Computed values

With DFT (r2SCAN), we obtain for Ti₄Nb₂Ge₃N₃ (C2/c) a formation enthalpy of -1.12 eV per atom.
With DFT (r2SCAN), we obtain for Ac₅Nb₂O₁₂ (C2/m) a formation enthalpy of -3.48 eV per atom.
With r2SCAN+rVV10, we obtain for C₂₂H₂₆Br₂N₂O₂ (P1̄) a formation enthalpy of -0.13 eV per atom.
With DFT (r2SCAN), we obtain for Heusler DyPd₂In a formation enthalpy of -0.89 eV per atom.
Calculations on C16H17N3O3 (P-1) with r2SCAN+rVV10 yield a formation enthalpy of -0.06 eV per atom.
Calculations on Y3CS2 (Immm) with DFT (r2SCAN) yield a formation enthalpy of -1.80 eV per atom.
Calculations on Eu₂PdZn (Pmc2₁) with DFT (r2SCAN) yield a formation enthalpy of -0.53 eV per atom.
With DFT (r2SCAN), we obtain for Sr₆MgAl (I4/mmm) a formation enthalpy of -0.04 eV per atom.